Calculated properties

1. TaN (P-6m2), Ca migration by the vacancy mechanism, on Ta's site, paired with a vacancy of Ta: PBEsol on r²SCAN geometries (remark: the same calculation in r2SCAN missed its lab check; a structure wasn't relaxed in its final electronic state) activation energy of diffusion at a fixed vacancy concentration 3.01 eV
2. gallium nitride, arsenic–arsenic defect pair (As_N–As_N), total magnetization (μB): 1 for q = +1, 0 for q = 0: DD-r²SCAN (remark: from an extrapolated curve; such barriers missed their lab check, and real ones can be far lower) classical capture barrier from the configuration-coordinate curves (hole capture at charge 0) 0.52 eV
3. near-interface O vacancy at SiO₂ on fully relaxed Si₀.₅Ge₀.₅(001), layer: amorphous SiO₂, distance from interface 1: 3.1 Å, bonded atoms: 2 Si: HISS (remark: one site in one model; one charge is only metastable; the same calculation in HSE06 missed its lab check) transition level above valence band of Si0.5Ge0.5 (+1/0) -2.52 eV
4. cubic indium oxide, vacancy–magnesium defect pair (V_In–Mg_In), at In sites with 6 O neighbors (average 2.18 Å) and 6 O neighbors (average 2.19 Å), spin moment 3 μB in the +1 charge state and 2 μB in the 0 charge state: hybrid DFT (HSE06) (remark: the same atoms are lower as another defect; such values missed their lab check) emission width at 0 K (electron capture at charge +1) 0.47 eV
5. a-InGaZnO (In:Ga:Zn = 3:1:1), In atom (bonded to 4 O and 1 H; to 6 O without the defect; 2.04 Å from the defect) at an O vacancy holding one H (charge +1; as H on metal; the missing O was bonded to 4 In; nearest metals In at 2.1 Å, In at 2.3 Å, In at 2.3 Å, In at 2.5 Å and In at 3.1 Å): DFT (r2SCAN) (remark: such values missed their lab check, which had only other elements; a learned potential made the glass) quadrupole coupling C_Q of ¹¹⁵In -159 MHz, field-gradient asymmetry η 0.84
6. the gas-phase protolysis TiHBr3 + H2 → TiH2Br2 + HBr: collision-limit rate theory on ωB97M-V//ωB97X-D3(BJ) (remark: this method missed its lab check on rates; no saddle was found, and the real rate may be far lower) log10 of an upper bound on the rate constant in cm³ molecule⁻¹ s⁻¹ (100 °C, high-pressure limit) -32.3, log10 of an upper bound on the rate constant in cm³ molecule⁻¹ s⁻¹ (200 °C, high-pressure limit) -27.0, log10 of an upper bound on the rate constant in cm³ molecule⁻¹ s⁻¹ (300 °C, high-pressure limit) -23.6, log10 of an upper bound on the rate constant in cm³ molecule⁻¹ s⁻¹ (400 °C, high-pressure limit) -21.2
7. amorphous Ga-Zn oxide (Ga:Zn = 1:5), Zn atom (bonded to 4 O; 2.76 Å from the defect) at an O vacancy holding one H (charge -1; as H on metal; the missing O was bonded to 1 Ga and 3 Zn; nearest metals Ga at 1.7 Å, Zn at 1.8 Å, Zn at 2.3 Å, Zn at 2.6 Å and Zn at 3.1 Å): LAK on r²SCAN geometries (remark: such values missed their lab check; a learned potential made the glass; it may ionize in a larger cell; metals trap two of the electrons, and in HSE06 such forms are almost never as stable as charge +1) quadrupole coupling C_Q of ⁶⁷Zn 17.2 MHz
8. alpha-alumina, nitrogen–magnesium defect pair (N_O–Mg_Al), charge +2, C1 symmetry, atom: the defect's N, with 2 O, 2 Al and 1 Mg as neighbours: DFT (r2SCAN) on-site force constant (stiffest axis, with all other atoms held) 29.7 eV/Å², on-site force constant (middle axis, with all other atoms held) 21.9 eV/Å², on-site force constant (softest axis, with all other atoms held) 16.2 eV/Å²
9. N replacing O near the interface of SiO₂ on the polar Al₀.₂₅Ga₀.₇₅N surfaces, 2.5 Å into the amorphous SiO2 from interface 2, the N face, (000-1), of Al0.25Ga0.75N against SiO2, at a site bonded to 2 Si, Fermi level at the VBM of Al0.25Ga0.75N, against N2 molecules and O2 molecules: DFT (r2SCAN) (remark: one site in one model; includes a wider rearrangement of the stack; not converged with the cell's size; not checked against measurements) formation energy (charge +2) 4.16 eV
10. B at an Ta site in a-Ta₅₀C₂₅N₂₅, average over sites: PBEsol on r²SCAN geometries (remark: not checked against measurements; a learned potential made the glass; some hops differ from the host atom's; only 1 site gave a value; sites were chosen for an easy hop of the host's atom) binding energy to a neighbouring Ta vacancy (positive if they attract) -0.53 eV, activation energy of the vacancy hop relative to Ta's own (barrier difference less binding) 0.38 eV
11. a free-standing (0001) film of 6 cation layers cut from hexagonal (P-3m1) La2O3, indexed on a 3.9 × 3.9 × 6.1 Å cell, 2×2 cell, bare, doped with 1 Lu for La per 53 Å² cell, dopants in the middle layers: r²SCAN+rVV10 (remark: not checked against measurements) mean change on doping in the bond vectors of cation layer 1 (counted from the surface, mean of both faces) 0.04 Å, mean change on doping in the bond vectors of cation layer 2 (counted from the surface, mean of both faces) 0.04 Å, mean change on doping in the bond vectors of cation layer 3 (counted from the surface, mean of both faces) 0.11 Å
12. B-O bond-breaking step in the acid hydrolysis of borosilicate glass by aqueous H₃O⁺ (cluster model B(OH)₂-OSi(OH)₃), with 6 extra explicit water molecules and 1 M etchant, via an associative route: ωB97M-V/SMD//B3LYP-D4 (remark: this method missed its lab check; the change with temperature is unreliable; probably too high, as the hydronium must stay beside the bond) Gibbs energy barrier at 80 °C (largest rise from the reactants or any minimum reached first) 64.9 kJ/mol, log10 of the Eyring rate per bond in s⁻¹ (80 °C, 1 mol/L of etchant) 3.3, Gibbs energy barrier at 160 °C (largest rise from the reactants or any minimum reached first) 82.1 kJ/mol, log10 of the Eyring rate per bond in s⁻¹ (160 °C, 1 mol/L of etchant) 3.1